Computed values

MoI2 in Cmce
functional: rev-vdW-DF2
remark: not checked against measurements
ΔHf(298 K) from Mo(s) and I2(g, 1 bar), harmonic approximation: -0.606 eV atom⁻¹

bare Ru(0001) slab, reaction [C4H9S]* + Ta(NMe2)5 → NMe2* + [C4H9S]Ta(NMe2)4 (Ta(NMe2)5 = pentakis(dimethylamido)tantalum) at a full inhibitor layer of butanethiol (bound by BuSH → C4H9S* + ½ H2; 5.7 per nm²), less one molecule per cell,, surface cell area 1.57 nm², p = 10 Pa
functional: transition-state theory on r2SCAN+rVV10
remark: not checked against measurements; a structure isn't fully relaxed; an inhibitor lifts off the surface, over an unknown barrier; from a constrained structure, not a true saddle; the final products' energy is unknown; with estimated vibrations
log10 of the net rate per site in s⁻¹ at 150 °C, ignoring competing reactions: -74.1
log10 of the net rate per site in s⁻¹ at 250 °C, ignoring competing reactions: -61.2
log10 of the net rate per site in s⁻¹ at 350 °C, ignoring competing reactions: -52.5

Bi9I2 in P2_1/m, r2SCAN-relaxed structure, b < a < c
functional: r2SCAN with spin–orbit coupling
remark: without dispersion, so weakly bound layers or chains may lie too far apart
vF (Fermi-surface average): 4.60 ×10⁵ m/s

CH3CH(CH3)NC(CH3)NC(CH2)CH3 adsorption on Ni-terminated δ-Ni2Si(100), axes ordered b < a < c
functional: RPBE//rev-vdW-DF2
remark: the same calculation in rev-vdW-DF2 missed its lab check
reaction energy to form it from the gases CH4, NH3 and H2: 9.06 eV

six-coordinated surface site of ScF3(100), reaction Sc(CH3)2* + F* + CH4(g) → Sc(CH3)3* + HF(g) at a top Sc atom (originally bonded to 6 F), 1.62 nm² supercell
functional: r2SCAN+rVV10
remark: not checked against measurements
reaction energy of the ligand's uptake: 3.06 eV

initially bare Si0.5Ge0.5(100), with buckled dimers (p(2×2)), after adsorbing 6.5 HF per nm², removal of one surface atom as GeF4(g), 1.23 nm² supercell
functional: RPBE//r2SCAN+rVV10
remark: not checked against measurements; a rebuilt layer, which a real surface needn't reach; an upper bound; one random arrangement of the alloy
ΔE_removal at the most favorable site found, with any ligands drawn from the surface: 5.28 eV

SiFI2 on the Ru/Si-terminated CsCl-type RuSi(110) surface
functional: rev-vdW-DF2
Bader charge on the adsorbate (net): 0.03 e
adsorbate-induced work function change, one adsorbate per 0.97 nm²: -0.14 eV
maximum harmonic vibrational wavenumber of the adsorbate: 831 cm-1

Bi2Rb in Fd-3m, geometry optimized at the r²SCAN level
functional: r2SCAN with spin–orbit coupling + Boltzmann transport with a constant mean free path
remark: not checked against measurements; without dispersion, so weakly bound layers or chains may lie too far apart
orbital MR (B ⊥ I, Bλ = 100 T nm, three-axis average): 1.4 %
orbital MR (B ⊥ I, Bλ = 1000 T nm, three-axis average): 49 %
three-axis-averaged longitudinal orbital magnetoresistance at Bλ = 100 T·nm: 1.4 %
three-axis-averaged longitudinal orbital magnetoresistance at Bλ = 1000 T·nm: 46 %

tetragonal (P42/nmc) Hf0.5Zr0.5O2 with Ga on 6.25% of the cation sites and F on 3.12% of the anion sites, stress-free, one quasi-random Hf15Zr15Ga2O62F2 cell
functional: r2SCAN+rVV10
remark: this method missed its lab check
energy above the polar orthorhombic phase (Pca2_1): 29.2 meV per formula unit

the gas-phase reaction Al(acac)3 + NH3 → Al(NH2)(acac)2 + Hacac, acac: acetylacetonato
functional: PBE0-D3(BJ)//ωB97M-V
remark: not checked against measurements; the barrier from the reactants' complex may be much higher
one-step enthalpic barrier at 298 K, measured from the isolated reactants: 126.2 kJ/mol

the aqueous cleavage of the Ta-O bond of TaO(OH)2-OTaO(OH)2 (a cluster model of Ta2O5) by acid hydrolysis with H3O⁺, 2 further explicit waters, etchant at 1 mol/L, hydrolysis
functional: ωB97M-V/C-PCM//B3LYP-D4
remark: this method missed its lab check; the change with temperature is unreliable; the metal has fewer neighbors than in many solids, so may react far more easily than its film; the metal may hold too few waters; ωB97M-V's barriers on metals are below measured ones; forms with a further bridge, which can be much lower, were left out
log10 of the reaction rate per bond in 1/s from the Eyring equation at 80 °C with 1 M etchant: -0.9
log10 of the reaction rate per bond in 1/s from the Eyring equation at 160 °C with 1 M etchant: 1.5

bcc Nb Σ3[1-10](11-1)/(-1-15) ATGB
functional: r2SCAN
remark: not checked against measurements; the work of separation may be too high
ideal work of separation: 4.59 J/m^2

amorphous Si3N4 with 4.3 NH2 and 4.3 NH per nm², tetrakis(dimethylamido)hafnium adsorbed on a full inhibitor layer of dichlorodimethylsilane (bound by SiMe2Cl2 + H* → SiC2H6Cl* + HCl; 2.6 per nm²), 1.16 nm² cell
functional: ωB97M-V//r2SCAN+rVV10
remark: not checked against measurements; one patch of a glass that a learned potential made; the slab has a lower form
molecular adsorption energy (negative if bound): -0.88 eV

m-ZrO2, Nb–Si complex (Nb(Zr)–Si(Zr)), C1 geometry, q = -1
functional: r2SCAN
mean separation of the defect's silicon atom from 4 neighbouring oxygen atoms: 1.671 Å
net integrated spin magnetization: 2 μB

gaseous RuBr2(CO)2, name: dibromodicarbonylruthenium
functional: r2SCAN-D4//ωB97X-D3(BJ)
remark: not checked against measurements; a ground state's spin is unsure
adiabatic IP: 8.95 eV

BN in F-43m, N interstitial (N(i)), charge -1, D2d symmetry, local vibrational mode: the highest of 2, mainly a stretch of N-N
functional: PBEsol at r2SCAN's lattice
ω_harm: 1649 cm-1

a-InGaO (In:Ga = 1:1), O atom (bonded to 4 In; 2.69 Å from the defect) at an O vacancy holding two H (charge 0; as two H on metals; the missing O was bonded to 2 In and 1 Ga; nearest metals Ga at 1.9 Å, In at 2.1 Å, In at 2.2 Å, Ga at 3.6 Å and In at 3.7 Å)
functional: r2SCAN
remark: such values missed their lab check; a learned potential made the glass
¹⁷O quadrupolar coupling constant C_Q: 3.06 MHz
EFG asymmetry parameter η: 0.16

a free-standing (011) film of 8 cation layers cut from polar orthorhombic (Pca21) HfO2, polar axis c, at -3% biaxial strain, with 1 × (OH⁻ added on the positive face and H⁺ added on the negative face) per 35 Å² cell
functional: LDA on r2SCAN+rVV10 geometries
remark: not checked against measurements; it may have no barrier to the lower form; only metastable
surface energy (mean of both faces, relative to the equally strained crystal and free H2O at 0 K): 1.26 J/m^2
energy relative to the bulk monoclinic (P21/c) phase without strain and free H2O at 0 K: 432.6 meV per cation
total-energy change per pair of compensating surface charges, relative to the bare film, with H2O consumed (negative if favored): -4.972 eV

amorphous indium gallium zinc oxide with an atomic ratio of In:Ga:Zn = 1:3:6, Ga atom (bonded to 4 O; 2.26 Å from the defect) at an O vacancy (charge +2; the missing O was bonded to 1 In, 1 Ga and 1 Zn; nearest metals Ga at 2.3 Å, Zn at 2.4 Å, In at 2.5 Å, Ga at 2.7 Å and Zn at 3.2 Å)
functional: r2SCAN
remark: such values missed their lab check; a learned potential made the glass
nuclear quadrupole coupling constant C_Q of ⁷¹Ga: 14.5 MHz
EFG asymmetry parameter η: 0.66

amorphous indium gallium zinc oxide with an atomic ratio of In:Ga:Zn = 4:2:3, O atom (neighbours Ga at 1.86 Å (which has 3 O), In at 2.10 Å (5 O), In at 2.32 Å (5 O), In at 2.54 Å (6 O); 2.24 Å from the defect) at an O vacancy (charge +1; the missing O was bonded to 2 In and 1 Ga; nearest metals Ga at 1.7 Å, In at 2.0 Å, In at 2.1 Å, In at 3.1 Å and Ga at 3.2 Å)
functional: LAK on r2SCAN geometries
remark: a learned potential made the glass; this form is never the stable one in HSE06
s-channel spin population in the atom's projector augmented-wave sphere: 0.007 electrons
p-projected spin density integrated over the atomic PAW sphere: 0.048 electrons

MoF6 on hydroxylated rutile SnO2(110) (4.7 terminal OH, 4.7 bridging OH per nm²), non-dissociative adsorption, θ = 0.78 nm⁻²
functional: ωB97M-V//r2SCAN+rVV10
remark: not checked against measurements; depends on the slab's thickness
adsorption energy (negative if bound): -0.59 eV

first intermediate in the aqueous cleavage of the Si-H bond of SiH2(SiH3)-H (a cluster model of silicon) by OH⁻, 3 further explicit waters, etchant at 1 mol/L, associative path; at this point: adduct
functional: ωB97M-V/SMD//B3LYP-D4
Si-H WBO (bond to leaving group): 0.90
IAO partial charge of the central Si: 0.54 e
partial charge on the leaving hydrogen from intrinsic atomic orbital analysis: -0.19 e
WBI(Si–O, new bond): 0.35

gas-phase reaction SnH3(OMe) → SnH3 + OMe
functional: PBE0-D3(BJ)
d_reactant(Sn-O), leaving ligand: 1.970 Å
total Mayer-Wiberg bond order to the leaving ligand: 0.72
relaxed force constant (1/compliance constant) of the scissile bond: 316 N/m
Bader charge of the leaving ligand in the reactant: -0.65 e
vertical bond dissociation energy, electronic energy only: 323 kJ/mol

isolated system of one neutral sodium atom and one neutral iodine atom, minimum-energy electronic state among those found
functional: scalar-relativistic r2SCAN
energy of the HOMO with the atoms 0.2 Å apart: -1.43 eV
energy of the HOMO with the atoms 0.25 Å apart: -3.46 eV
energy of the HOMO with the atoms 0.3 Å apart: -4.75 eV
energy of the HOMO with the atoms 0.35 Å apart: -1.80 eV
energy of the HOMO with the atoms 0.4 Å apart: -1.74 eV
energy of the HOMO with the atoms 0.45 Å apart: -1.82 eV

gas-phase reaction AlMeCl2 + NH3 → AlCl2(NH2) + CH4
functional: r2SCAN-D4//PBE0-D3(BJ)
remark: not checked against measurements
reaction enthalpy ΔHr at T = 298 K: -90.0 kJ/mol

tetragonal Hf0.5Zr0.5O2:Ce (P42/nmc, Ce at 6.25% of cations), coherent with the (001) plane of the polar phase at -2% biaxial strain, in its own most stable orientation, one SQS supercell (Hf15Zr15Ce2O64)
functional: HSE06 on r2SCAN+rVV10 geometries
remark: the same calculation in r2SCAN+rVV10 missed its lab check
energy difference from the polar Pca2_1 film, E − E_film(Pca2_1): 32.5 meV per formula unit

wurtzite GaN co-doped with Zn (16.7% of cation sites) and Zr (16.7% of cation sites), zero pressure, single Ga32Zn8Zr8N48 SQS realization, lowest switching path found with all atoms free to move independently, 48 f.u.
functional: HSE06 on r2SCAN+rVV10 geometries
remark: not checked against measurements
polarization reversal barrier: 77.1 meV per formula unit

isolated system of one neutral vanadium atom and one neutral cadmium atom, classical trajectories on the repulsive branch of the lowest potential curve found, at the stated c.m. energy
functional: scalar-relativistic MP2
remark: not checked against measurements
cross section for momentum transfer at an energy of 100 eV: 4.27 Å²
cross section for momentum transfer at an energy of 300 eV: 2.58 Å²
cross section for momentum transfer at an energy of 1000 eV: 1.40 Å²
cross section for momentum transfer at an energy of 3000 eV: 0.731 Å²

cyclo[CH(CH2CH3)CH2CH2CH2CH2] adsorbed on Si-terminated NiSi2(111)
functional: r2SCAN+rVV10//rev-vdW-DF2
remark: the same calculation in rev-vdW-DF2 missed its lab check on binding energies
free energy of adsorption with harmonic vibrational contributions at 200 °C and 10 Pa: 0.71 eV
free energy of adsorption with harmonic vibrational contributions at 300 °C and 10 Pa: 0.96 eV
free energy of adsorption with harmonic vibrational contributions at 400 °C and 10 Pa: 1.21 eV

SiO2 on the polar faces of GaN, Si atom (bonded to 4 O at 1.60 to 1.63 Å; 1.5 Å from the defect's centre; 5.1 Å into the amorphous SiO2 from the interface at the Ga face (0001) of GaN) at an O vacancy (charge +2; 4.4 Å into the amorphous SiO2 from the interface at the Ga face (0001) of GaN) in a stack
functional: PBEsol ΔSCF on HSE06 geometries
remark: atoms' shifts narrowly missed their lab check; one small model of the interface; includes a wider rearrangement of the stack; atoms move off their sites; the defect has rebonded away from its first site; the frozen core made Si's shifts 12% too large in test molecules
Si 2p core-level shift relative to the same atom in the defect-free structure: 0.61 eV
initial-state component of the Si 2p CLS vs. the same atom in the defect-free cell: 0.64 eV
core-hole screening contribution to the Si 2p shift with respect to the same atom in the absence of the defect: -0.03 eV

O on an outer site of S in free-standing monolayer TiS3
functional: HSE06
remark: an unsure charge correction; such values missed their lab check
(2-/0) level relative to the valence band maximum: 1.52 eV
(2-/0) level's depth below the conduction band minimum: -0.43 eV
Fermi-level position of the 0/-2 charge-state transition, with the vacuum level as zero: -4.24 eV

gaseous BBr2I, name: dibromoiodoborane
functional: ωB97M-V//ωB97X-D3(BJ)
ΔE for cation relaxation from the neutral equilibrium structure: -0.18 eV
energy change of the anion on relaxation from the neutral geometry: -0.41 eV